First-principles data

crystal, functional, remark, result
amorphous As₇Ge₇Sb₂₃Te₆₃, r²SCAN with HSE06's shift, a learned potential made the glass, refractive index at 1550 nm 4.943
amorphous Zr₀.₅Hf₀.₄La₀.₁OxNy (N/(N+O) = 0.44), DFT-r2SCAN, a learned potential made the glass, static dielectric constant 27.4
amorphous Ge₃₄S₄₀Te₂₆, r²SCAN+rVV10, a learned potential made the glass, density 3.946 g/cm³; Young's modulus 19.1 GPa; mean coordination 2.69; mean bond length 2.402 Å; formation energy -0.149 eV/atom
amorphous N53B28Si19 at 3.127 g/cm³, r²SCAN+rVV10, a learned potential made the glass, Young's modulus 352 GPa; mean bond length 1.623 Å; formation energy -0.965 eV/atom; pressure 2.3 GPa
amorphous Si₀.₇₄B₀.₁₅La₀.₁₁OxNy (N/(N+O) = 0.6), r²SCAN with HSE06's shift, a learned potential made the glass, refractive index at 633 nm 1.891
amorphous As₀.₅Te₀.₃Ge₀.₂, r²SCAN with HSE06's shift, a learned potential made the glass, refractive index at 1550 nm 4.332
amorphous S₀.₄Se₀.₄As₀.₂, DFT-r2SCAN, a learned potential made the glass, static dielectric constant 8.21
amorphous Hf₀.₅Si₀.₅OxNy (N/(N+O) = 0.5), DFT-r2SCAN, a learned potential made the glass, static dielectric constant 14.5
amorphous S₃₆Sb₄₁Se₂₃, DFT-r2SCAN, a learned potential made the glass, static dielectric constant 25.3
amorphous Al₀.₇Si₀.₂₂Ti₀.₀₈O₁.₆₅, r²SCAN+rVV10, a learned potential made the glass, density 3.059 g/cm³; Young's modulus 127 GPa; mean coordination of the cations 4.54; mean bond length 1.789 Å; formation energy -3.15 eV/atom
amorphous Si₀.₆₂Mg₀.₂₉B₀.₀₉O₁.₆₆₅, r²SCAN with HSE06's shift, a learned potential made the glass, calculated Tauc gap 6.54 eV; refractive index at 633 nm 1.548
amorphous N38H30B17Si15 at 1.950 g/cm³, DFT-r2SCAN, a learned potential made the glass, static dielectric constant 5.14
amorphous As₂₇Sb₂₀Se₄₅Si₈, r²SCAN with HSE06's shift, a learned potential made the glass, refractive index at 1550 nm 3.144
amorphous Ag₁₄S₅₉Si₂₇, r²SCAN+rVV10, a learned potential made the glass, density 3.012 g/cm³; Young's modulus 30.7 GPa; mean coordination 3.17; mean bond length 2.303 Å; formation energy -0.501 eV/atom
amorphous Si₀.₅₆Y₀.₃Al₀.₁₄OxNy (N/(N+O) = 0.18), r²SCAN with HSE06's shift, a learned potential made the glass, calculated Tauc gap 5.22 eV; refractive index at 633 nm 1.776
amorphous Zn₀.₆₅In₀.₂₅Ga₀.₁O₁.₁₇₅, r²SCAN+rVV10, a learned potential made the glass, density 5.945 g/cm³; Young's modulus 104 GPa; mean coordination of the cations 4.53; mean bond length 2.031 Å; formation energy -1.65 eV/atom
amorphous Si₀.₇₄Mg₀.₂₆OxNy (N/(N+O) = 0.39), r²SCAN+rVV10, a learned potential made the glass, density 2.764 g/cm³; Young's modulus 142 GPa; mean coordination of the cations 4.16; mean bond length 1.795 Å; formation energy -2.18 eV/atom
amorphous Zn₀.₅Mg₀.₂₂W₀.₂Ge₀.₀₈O₁.₄₈, DFT-r2SCAN, a learned potential made the glass, static dielectric constant 11.9
amorphous Hf₀.₆₅Si₀.₃₅OxNy (N/(N+O) = 0.5), r²SCAN+rVV10, a learned potential made the glass, density 7.743 g/cm³; Young's modulus 152 GPa; mean coordination of the cations 5.26; mean bond length 2.027 Å; formation energy -2.42 eV/atom
amorphous Ga₁₅Ge₄₀S₄₀Si₅, r²SCAN+D3, a learned potential made the glass, formation energy -0.231 eV/atom
amorphous Ge₅S₄₅Te₅₀, r²SCAN+rVV10, a learned potential made the glass, density 4.335 g/cm³; Young's modulus 15.7 GPa; mean coordination 2.23; mean bond length 2.494 Å; formation energy 0.0729 eV/atom
amorphous Zn₀.₆₈W₀.₂Ge₀.₁₂O₁.₅₂, DFT-r2SCAN, a learned potential made the glass, static dielectric constant 12.5
amorphous Si50Al35Y15 oxynitride with 22% N, r²SCAN+rVV10, a learned potential made the glass, density 3.286 g/cm³; Young's modulus 132 GPa; mean coordination of the cations 4.53; mean bond length 1.871 Å; formation energy -2.73 eV/atom
amorphous Ge10Sb7Te70S13, r²SCAN+rVV10, a learned potential made the glass, density 5.303 g/cm³; Young's modulus 19.9 GPa; mean coordination 2.42; mean bond length 2.694 Å; formation energy 0.0226 eV/atom